According to r2SCAN-D4//ωB97X-D3(BJ), the gas-phase ion-pair formation e⁻ + CH2NMe2 → NMe2⁺ (rearranged) + CH2⁻ + e⁻ (parent molecule: dimethylaminomethyl radical) (remark: not checked against measurements) has a thermodynamic energy threshold E_thr at 0 K of 9.28 eV. At the PBEsol on HSE06 geometries level, the Ag interstitial in β-silicon nitride (charge -2, spin 1/2, about Cs symmetry, nucleus: Si with 4 N at 1.67 to 1.74 Å, 5.55 Å from the atom with the most spin) (remark: this charge is never the stable one) shows a site spin magnetisation (Voronoi-cell integration) of 0.004 electrons. According to r2SCAN molecular dynamics, the recoil ejection of S from the surface of initially bare Mo(110), then modified (added S: 3.6 per nm²) (kick along the outward normal to the S atom, which has 4 S-Mo bonds to the surface and is outermost, 0.84 nm² cell at 0 K, one trajectory after a recoil of 7.057 eV) has a normal kinetic energy of the S atom at 8.44 fs of 5.77 eV, a normal kinetic energy of the S atom at 18.48 fs of 3.59 eV, a normal kinetic energy of the S atom at 31.91 fs of 1.73 eV, a normal kinetic energy of the S atom at 47.54 fs of 1.00 eV, a normal kinetic energy of the S atom at 71.92 fs of 0.54 eV and a normal kinetic energy of the S atom at 101.64 fs of 0.35 eV. According to DFT-PBEsol, diffusion of the pair of substitutional Cu and a vacancy on Rh sites along the Σ3 (112)[1-10] symmetric tilt grain boundary in CsCl-type RhAl (remark: not checked against measurements; a path might leave an antisite behind) has a migration barrier along [11-1] of 3.60 eV, a lowest-direction migration energy relative to bulk of -0.08 eV and a migration barrier in the easiest direction minus the bulk's, plus the segregation energy of -0.91 eV. At the DD-PBE0 on HSE06 geometries level, Al on B's site next to Al on B's site in h-BN in P63/mmc (at the measured lattice, charge +1, spin 1/2, about C2 symmetry) shows a total aluminum spin population of 0.00 electrons, a total boron spin population of 0.01 electrons and a total nitrogen spin population of 0.98 electrons. According to DFT-PBEsol, a Cu atom occupying a Ga lattice site in gallium nitride (GaN) (charge q = 0, 2S = 2) (remark: its small supercell probably lowers the symmetry; rough, as its electronic state depends on the k-points) has a distance between Cu and its 2 nearest N neighbours of 1.97 angstrom, a Cu–N distance (3rd nearest N atom) of 1.98 angstrom and a Cu–N distance (4th nearest N atom) of 1.99 angstrom. According to ωB97M-V/C-PCM//B3LYP-D4, the cleavage of the Si–Sn bond by aqueous F⁻ in the SiH2(OH)-SnH3 cluster model of SiGeSn (associative pathway, 3 additional explicit waters, etchant concentration 1 mol/L) (remark: this method missed its lab check; the change with temperature is unreliable; rough, as its top isn't a saddle) has a log10 k (Eyring, per bond, k in s⁻¹, 80 °C, 1 M etchant) of 7.1. According to DFT (LDA), Si,Ti-codoped polar orthorhombic ZrO2 (Pca2₁) with 3.12% Si and 3.12% Ti on the cation sites (stress-free, Zr30SiTiO64 SQS supercell, one configuration) (remark: not checked against measurements; the polar phase is strongly distorted) has a polycrystalline bulk modulus in the Hill approximation of 207 GPa and a polycrystalline shear modulus in the Hill approximation of 82 GPa.